First-principles data

vanadium(III) metaphosphate (VP3O9) (Cc) | PBE+U | volume per atom: 13.1 Å3/atom
Pb2SSe (P4/mmm) | PBE | volume per atom: 28.6 Å3/atom
intermetallic Nb2W2Mo (I4/mmm), +1.5% equibiaxial strain in (001) | PET-OMat-S (machine-learned potential) | volume per atom: 17.1 Å3/atom
intermetallic AgAu2Sn (Pmm2) | MACE-MPA-0 (machine-learned potential) (remark: without LO-TO splitting) | maximum zone-center phonon frequency (no LO-TO splitting): 122 cm⁻¹
yttrium scandium indium nitride YScInN3 (I4mm), -2% equibiaxial strain in (100) | r²SCAN | volume per atom: 12.6 Å3/atom
InGaS2 (P-3m1), +1.5% biaxial strain in the (0001) plane | PBE+D3(BJ) (remark: doubtful) | direction-averaged optical dielectric constant: 6.956 | static refractive index n(0) averaged over directions: 2.637
PbSiGe2 (P-4m2) | PBE (remark: without LO-TO splitting) | maximum zone-center phonon frequency (no LO-TO splitting): 339 cm⁻¹
KNbO3 (Amm2), +1.5% shear strain between [100] and [010] | MACE-MPA-0 (machine-learned potential) | strain energy E_s: 0.761 meV atom⁻¹ | shear stress τ: 1.181 GPa